We ran rev-vdW-DF2//r²SCAN+rVV10 on the reaction SiH4(g) → SiH3* + H* (dissociative adsorption; SiH3 goes to the C atom and H to the Si atom) at the two atoms of one dimer (bare Si and bare C) on adsorbate-free Si(001)-(2×1) (2.36 nm² surface cell) (remark: r2SCAN+rVV10 missed its lab check on barriers) and found that its activation barrier from the adsorbed state is 0.11 eV, its saddle-point energy relative to the separated reactants is -0.14 eV, its reverse barrier is 1.91 eV and its effective energy barrier (largest climb from any state to any later state on the path) is 0.11 eV.

We ran ωB97M-V//r²SCAN+rVV10 on Zr(NEtMe)4 adsorbed on amorphous Al2O3 with 7.2 OH per nm² (undissociated, 0.45 molecules/nm²) (remark: not checked against measurements; one small patch, and a learned potential made the glass; the surface is metastable, as it has a lower form; at best metastable, as a reacted form is lower in r2SCAN+rVV10; a bond of the surface opens) and found that its E_ads (negative for stable adsorption) is -2.05 eV.

When the gas-phase dissociative ionization e⁻ + MoO2Cl(OH) → MoO2Cl⁺ + OH + 2 e⁻ is calculated with PBE0-D3(BJ)//ωB97X-D3(BJ) (remark: not checked against measurements), the thermochemical reaction threshold ΔE(0 K) is 13.86 eV.

When the elementary step SiH₂Cl₂* + * → SiH₂Cl* + Cl* on Cu(111) is calculated with r²SCAN+rVV10//rev-vdW-DF2 (remark: the same calculation in rev-vdW-DF2 missed its lab check), the reaction barrier measured from the adsorbed reactant is 0.42 eV and the transition-state energy relative to the gas-phase reactant is -0.44 eV.

When rocksalt-structured Al₀.₈₃Sc₀.₁₇N with substitutional Y at a cation fraction of 4.17% (no applied stress, one SQS realization with cell contents Al₃₈Sc₈Y₂N₄₈) is calculated with r²SCAN+rVV10 (remark: this method missed its lab check), the total energy relative to the wurtzite structure is 244.7 meV per formula unit.

When a free-standing (110) film of 6 cation layers cut from tetragonal (P42/nmc) HfO2 (indexed on a 3.6 × 3.6 × 5.2 Å cell, with 2 × (O replaced by 2 F) on each face per 26 Å² cell) is calculated with HSE06 on r²SCAN+rVV10 geometries (remark: not checked against measurements; it may have no barrier to the lower form; only metastable; the k-mesh can miss a band edge), the χ (bulk CBM, two-surface average) is 2.84 eV.

When an In atom (neighbours O at 2.09, 2.11, 2.15, 2.17 and 2.34 Å; nearest metal Ga at 3.04 Å; 4.82 Å from the defect) at an O vacancy (charge +1; the missing O was bonded to 1 In, 1 Ga and 1 Zn; nearest metals Ga at 2.0 Å, Zn at 2.0 Å, In at 2.9 Å, Ga at 3.1 Å and Ga at 3.2 Å) in amorphous In-Ga-Zn-O (In:Ga:Zn = 1:2:1) is calculated with r2SCAN meta-GGA (remark: a learned potential made the glass; this form is never the stable one in HSE06), the s-orbital spin population in the atom's PAW sphere is 0.004 electrons, the p spin population ρ_p inside the atom's PAW sphere is 0.000 electrons and the d component of the site-projected spin magnetisation (PAW sphere) is 0.000 electrons.

When a single Cr adatom on H-terminated Si(111) (one H per surface Si atom) is calculated with transition-state theory on PBEsol with r²SCAN+rVV10's prefactor (remark: the same calculation in r2SCAN+rVV10 missed its lab check on barriers), the adatom hop rate per path along the easy diffusion direction at 25 °C is 1.8e+07 s⁻¹, the adatom hop rate per path along the easy diffusion direction at 100 °C is 1.9e+08 s⁻¹, the adatom hop rate per path along the easy diffusion direction at 250 °C is 2.7e+09 s⁻¹ and the adatom hop rate per path along the easy diffusion direction at 400 °C is 1.2e+10 s⁻¹.

When the reaction H2O(g) → O(surface) + H2(g) on O-covered NiAl(110) at a coverage of 13.0 O atoms/nm², starting from the clean surface (0.92 nm² surface cell) is calculated with r²SCAN+rVV10 (remark: this method missed its lab check; a rebuilt layer, which a real surface needn't reach; r2SCAN+rVV10's magnetism here may be an artefact), the ΔE_r averaged over coverage from 0 to this value is -1.55 eV.

We ran ωB97M-V//ωB97X-D3(BJ) on the gas-phase ion-pair formation e⁻ + GeMe2I2 → GeMeI2⁻ + CH3⁺ + e⁻ (remark: not checked against measurements) and found that its thermochemical reaction threshold ΔE(0 K) is 9.80 eV.

When fluorine incorporated in place of oxygen in a low-density amorphous InGaZnO₄ network (mass density 4.75 g/cm³) (O site originally coordinated by two Ga at 1.86 and 1.89 Å and one In at 2.23 Å) is calculated with HSE06 hybrid DFT (remark: a learned potential made the glass; not checked against measurements; one site in one model), the incorporation energy of ½F₂ into the O vacancy (initial charge 0, final charge +1, Fermi energy at the CBM, negative if exothermic) is -4.47 eV and the incorporation energy of ½F₂ into the O vacancy (initial charge +2, final charge +1, Fermi energy at the CBM, negative if exothermic) is -4.96 eV.

When Pd-Al divacancy in Pd2Al3 (P-3m1) is calculated with DFT (PBEsol) (remark: not checked against measurements), the pair binding energy (positive = bound) for Al vacancy and Pd vacancy is 0.22 eV.